Simulation summary

hcp Cd, (0001) plane strained biaxially by +2%, remaining dimensions unchanged / AM05 / calculated bandgap: 0.00 eV [experiment: unstrained Cd (P63/mmc): band gap = 0 eV (a metal, no gap)]
CSiO₄ [F4̄3m] / PBEsol (remark: without LO-TO splitting) / highest Γ-point phonon frequency: 1304 cm⁻¹
YNbCoAu [Amm2], at 12 GPa / r²SCAN / atomic volume: 17.3 A^3/atom
GaAgLa₂ [P4/mmm], at p = 6 GPa / PBEsol / atomic volume: 23.7 A^3/atom
Suzuki-type Li6MgCl8 [Fm-3m] / MACE-MPA-0 (machine-learned potential) / longitudinal wave velocity of the polycrystalline aggregate: 5.201 km s⁻¹ / transverse sound velocity vt of the polycrystalline aggregate: 2.971 km s⁻¹ / Debye temperature from elastic wave velocities: 370.5 K
CsCl-type TlCa [Pm3̄m], shear strain of +1.12% between the [001] and [110] directions / PBE+D3(BJ) (remark: without LO-TO splitting) / highest Γ-point phonon frequency: 141 cm⁻¹
VNbC2 [R-3m] / PBE / theoretical density: 6.852 g/cm^3 / mean nearest-neighbour (NN) spacing: 2.154 angstrom / length of lattice vector a: 3.074 angstrom / c lattice constant: 29.83 angstrom / mean V-site bond distance (CN = 6): 2.120 angstrom
layered perovskite MoSr₂O₄ / PBEsol / atomic volume: 13.7 A^3/atom
MoPF [P6̄m2] / rev-vdW-DF2 / atomic volume: 14.9 A^3/atom
Ti₂Pb₂P₃F₃ [Pmmm], biaxial ε∥ = -1.5%, (001) plane / PBEsol / mean density of states in a window of roughly ±0.2 eV centred on EF: 0.411 states/eV per atom / total energy per atom referenced to zero strain: 4.870 meV per atom / ⟨σ∥⟩ (tension positive): -2.878 GPa
GaTe, freestanding sheet, in-plane εxx = εyy = +2% / PBE / hole effective mass (harmonic mean over directions): 1.506 m_0
hcp Pt / LDA (VWN) / mean density of states in a window of roughly ±0.2 eV centred on EF: 1.716 states/eV per atom / average band velocity magnitude at EF: 3.574 10⁵ m/s
WS2, sheet / PBEsol / length of lattice vector a: 3.145 angstrom / mean nearest-neighbour (NN) spacing: 2.399 angstrom / thickness d from the bottommost to the topmost atom: 3.137 angstrom
Sc2Sn2S5, sheet / LDA / calculated bandgap: 0.00 eV
Mg2Cd2Se3Te [Cm] / LAK / calculated bandgap: 1.64 eV
MgCdSTe [P3m1], +3% biaxial strain in the (0001) plane / PBE / wavenumber of the lowest-lying optical phonon at the Brillouin zone centre (negative if imaginary): 41.47 cm⁻¹
Hg₅PbSe₆ [P3m1] / HSE06+D3(BJ) / calculated bandgap: 0.43 eV
SiO2 [I41/amd] / PBEsol / theoretical density: 3.853 g/cm^3 / mean nearest-neighbour (NN) spacing: 1.762 angstrom / length of lattice vector a: 3.501 angstrom / c lattice constant: 8.449 angstrom / minimum pair distance r_min around Si sites: 1.762 angstrom [experiment: SiO2 (amorphous, fused quartz glass): density = 2.2 g/cm³ (293 K)]
h-WO₃ [P6/mmm] / PBEsol / shear modulus (VRH average): 116.3 GPa / isotropic Young's modulus in the Voigt–Reuss–Hill (VRH) scheme: 288.6 GPa / energy difference ΔE with respect to the Pm3̄m phase: 0.16 meV per atom
MoS₂, freestanding sheet, in-plane εxx = εyy = +1.2% / PBEsol / total energy per atom referenced to zero strain: 4.024 meV per atom / average in-plane stress (tensile positive): 2.002 N/m
Sn₇Si₅ [C2] / PBEsol / compression modulus: 57 GPa
InGaSb2 [P3m1], -4.5% uniaxial strain along [0001], other dimensions held / PET-OMAD-S+D3(BJ) (machine-learned potential) / total energy per atom referenced to zero strain: 18.98 meV per atom / uniaxial stress σ (positive in tension): -4.631 GPa
Pt2Mo-type Ni₂V, ε_[100] = -2%, uniaxial / r²SCAN / mean density of states in a window of roughly ±0.2 eV centred on EF: 0.778 states/eV per atom / average band velocity magnitude at EF: 3.856 10⁵ m/s / total energy per atom referenced to zero strain: 3.194 meV per atom / uniaxial stress σ (positive in tension): -4.942 GPa
InF₃ [R3̄c] / r²SCAN (remark: without LO-TO splitting) / highest Γ-point phonon frequency: 593 cm⁻¹